MACE-MPA-0 (machine-learned potential) predicts that LuAlSi (110) (Cmcm) (14.7 Å thin film) has a surface energy of 1.3 J/m2.
DFT (PBEsol) predicts that CoPdNi5 (R3m) (remark: without LO-TO splitting) has a top optical phonon of 299 cm-1.
DFT (r2SCAN) predicts that a neutral vacant Y site (Va_Y) (next to 1 Ir and 5 Te) in Y4IrTe3 (Cmmm) (32-atom host supercell) has a density of states within about 0.4 eV of the Fermi level of 0.560 states/eV per atom.
hybrid DFT (HSE06) predicts that a (0001) film of Mg2CuAl (about 13 Å thick (on the ordered crystal's own axes)) has a density of states within about 0.2 eV of the Fermi level of 0.294 states/eV per atom.
GW (G0W0 from PBE) gives ScGaN2 (R-3m) a calculated widest gap near the Fermi level of 2.485 eV and a calculated gap between filled and empty levels of 2.485 eV.
r²SCAN+rVV10 predicts that a neutral O vacancy (site 2 of 4) in LiNiSO4F (P-1) (32-atom cell) has a net spin moment of the cell of 0.000 μB and a largest spin moment on one atom of 1.727 μB.
rVV10 gives P substituting for Se (site 3 of 4) in TiMo3Se8 (Pmm2) (1 in 16) a substitution energy of 1.1 eV.
DFT (r2SCAN) gives a neutral O interstitial in BaSrNCl (R3m) (28-atom cell, from the pure elements) a defect formation energy of -2.7 eV.
DFT (PBEsol) gives a neutral W vacancy (site 2 of 2) in TaNbW2Co12 (Pmm2) (32-atom cell) a density of states within about 0.4 eV of the Fermi level of 1.166 states/eV per atom, a spin polarisation near the Fermi level of -23.41 %, a net spin moment of the cell of 13.03 μB and a largest spin moment on one atom of 1.103 μB.
rev-vdW-DF2 gives a substitutional Pb impurity at the Sn site (Pb_Sn) (6-fold site) in Sn3As2Se6 (P-3) (1/9 substitution) a substitution energy of -0.3 eV.
DFT (r2SCAN) predicts that Gd substituting for Ba in cubic BaSnO3 (Pm-3m) (7.14% Gd) (remark: doubtful) has a net spin moment of the cell of 7 μB and a largest spin moment on one atom of 6.967 μB.
PET-OMat-S (machine-learned potential) predicts that Y2PTe (11-20) (P63/mmc) (6.1 Å thin film) has a surface energy of 1.1 J/m2.
PET-OMAD-S (machine-learned potential) gives Ta2NbSi2 (P4/mbm) a bulk modulus of 193 GPa.
DFT (PBEsol) gives FeCo2Pt5Ni2 (P2/m) (remark: without LO-TO splitting) a top optical phonon of 257 cm-1.
hybrid DFT (HSE06) predicts that the neutral Xe interstitial (Xe_i) in CsTe2O6 (Fd-3m) (36-atom host supercell) (remark: doubtful: the cells may differ in a second way, such as a distortion that only some of them made, so their differences needn't come from the stated change) has a density of states within about 0.4 eV of the Fermi level of 0.001 states/eV per atom.
WC gives Sr2Ga2Al (010) (C2/m) (9.2 Å thin film) a calculated band gap of 0.0 eV.
SCAN+rVV10 predicts that Rb2NaHoF6 (Fm-3m) has a largest spin moment on one atom of 3.940 μB.
r²SCAN+SOC gives Y2Ga3Al3 (R-3m) a density of states within about 0.4 eV of the Fermi level of 0.331 states/eV per atom.
DFT (r2SCAN) predicts that Mg4SeTe3 (11-20) (R3m) (11.2 Å thin film) has an ionization energy of 6.1 eV.
PET-OMat-S (machine-learned potential) predicts that MoWNi8 (P2/m) has a shear modulus (Hill average) of 59.57 GPa, a Young's modulus (Hill average) of 162.8 GPa, a highest zone-centre vibration of the computed cell of 295.5 cm⁻¹, a Poisson's ratio (Hill average) of 0.367, a longitudinal speed of sound in a polycrystal of 5.234 km/s and a transverse speed of sound in a polycrystal of 2.401 km/s.
hybrid DFT (HSE06) gives Y4PdZn2Al (R-3m) a density of states within about 0.2 eV of the Fermi level of 0.498 states/eV per atom.
HSE12s+SOC predicts that Ba2GaSnAs (100) (P21/m) (15.0 Å thin film) has a calculated band gap of 0.2 eV.
hybrid DFT (HSE06) gives Mn2ZnC (11-20) (R-3m) (7.0 Å thin film) a density of states within about 0.2 eV of the Fermi level of 0.349 states/eV per atom, a spin polarisation near the Fermi level of -6.28 % and a largest spin moment on one atom of 3.320 μB.
MACE-MPA-0 (machine-learned potential) predicts that BaGdO3 (10-10) (R-3c) (3.6 Å thin film) (remark: doubtful: the cells may differ in a second way, such as a distortion that only some of them made, so their differences needn't come from the stated change) has a surface energy of 0.7 J/m2.